Calculated properties

When tantalum on the indium site in ordered In0.75Al0.25As [P-43m] (alloy with ordered site occupancies) is calculated with DD-RSH-CAM, the minimum Ta–As interatomic distance in charge state +2 is 2.49 Å and the Ta off-site displacement, q = +2 is 0.02 Å.
When tantalum on the indium site in ZB InAs is calculated with HSE, the minimum Ta–As interatomic distance in charge state +2 is 2.49 Å and the Ta off-site displacement, q = +2 is 0.06 Å.
When tantalum on the aluminum site in zinc blende AlAs is calculated with DD-RSH-CAM, the minimum Ta–As interatomic distance in charge state +2 is 2.48 Å, the Ta off-site displacement, q = +2 is 0.09 Å, the minimum Ta–As interatomic distance in charge state +1 is 2.50 Å, the Ta off-site displacement, q = +1 is 0.07 Å, the minimum Ta–As interatomic distance in charge state 0 is 2.52 Å and the Ta off-site displacement, q = 0 is 0.02 Å.